perovskite SrTiO3 with 1 Zr for Ti in 8 formula units (stress-free) was studied in r2SCAN+rVV10 (remark: not checked against measurements), where its ΔE vs. 0.875 SrTiO₃ (perovskite) + 0.125 SrZrO₃ (perovskite) equals 44.7 meV per formula unit.